Simulation summary

## ordered W0.5Mo0.5 (space group Cmmm, No. 65)
DFT-PBEsol results
lattice constant a: 3.142 Å
lattice constant b: 4.454 Å
lattice constant c: 4.428 Å
density: 15.00 g/cm³
mean distance to the nearest neighbour: 2.715 Å
shortest distance between two atoms: 2.715 Å

## NiMoP2 (space group P6_3/mmc, No. 194), (10-10) surface plane, slab thickness = 14.5 Å
DFT-PBE results
work function: 4.90 eV

## ZnGeO3 ilmenite, substitutional B impurity at the Ge site, doped with 12.5% boron
DFT-PBE results
net spin moment of the cell: 1 μB
largest spin moment on one atom: 0.188 μB

## SrGaSiH (space group P3m1), (11-20) surface, 8.4 Å film
HSE06@PBE results
theoretical smallest direct gap: 1.154 eV

## thortveitite-type In2Ge2O7 (space group C2/m), (110) surface, 5.3 Å film
DFT-PBEsol results
electron affinity: 5.81 eV

## ordered Zr0.2Ti0.8N (space group I4/m, No. 87)
PET-OMat-S (machine-learned potential) results
bulk modulus: 256 GPa

## SiO2 (space group Pna2_1, No. 33), substitutional Sb impurity at the Si site, doped with 25% antimony
mBJ results
net spin moment of the cell: 1 μB
largest spin moment on one atom: 0.259 μB

## PI3 (space group R-3, No. 148)
PBE0 results
theoretical band gap: 3.30 eV